Formula & Space group & System & Theory & Atomic volume [A^3/atom] \\
\hline
Pt3Ag2Cu & P-3m1 & - & OFR2 & 15.0 \\
MgHgZnTe3 & Imm2 & - & HSE12s & 32.6 \\
GaNbRu3Ti & Amm2, orthorhombic & - & PBEsol & 14.3 \\
As3Nb3PSb2Ta3 & C2, monoclinic & at 2 GPa & r²SCAN+SOC & 18.2 \\